Ba3(BO3)As (space group P63/mmc) | r2SCAN+rVV10 | calculated direct gap Eg^dir 1.96 eV
La8Ir24Ga15Bi (space group Cmm2) | r²SCAN | total magnetic moment per atom 0.0 μB/atom
AlSb(BO3)2 (space group C2), element: B | r2SCAN, with a core hole | average B 1s binding energy (core-hole method) 189.48 eV | maximum B 1s BE difference between sites 0.00 eV
Gd2Ru2In(001) (space group Immm) | RPBE | RPBE ΔE_ads(*H) -0.404 eV
Pb16O15Te (space group P1), spin polarisation off | HSE06+D3 | E_form -0.9 eV atom⁻¹
Sc2TiO5 (space group Cmc21) | r2SCAN+U | calculated electronic band gap 3.8 eV
Zn16IrSi15O48 (space group P1) | r²SCAN (remark: the magnetic order is undecided) | largest site-resolved magnetic moment 0.41 Bohr magnetons | Js 0.01 T | E(lowest non-FM order) − E(FM) 0.0 meV per magnetic atom
SrRhBi2 (space group Cmcm) | r2SCAN+rVV10 | mean atomic volume 28 Å^3/atom
BaP2 (space group P21/c) | r²SCAN | electronic contribution to the dielectric constant from r2SCAN 9.17
WTe4O5F20 (space group P-1) | r2SCAN+rVV10 | K0 15 GPa
Mn5Al6 (space group Immm) | r²SCAN | E_form -0.3 eV atom⁻¹
Na6TlSr18Ru5O36 (space group P-3) | r²SCAN | E_form -2.4 eV atom⁻¹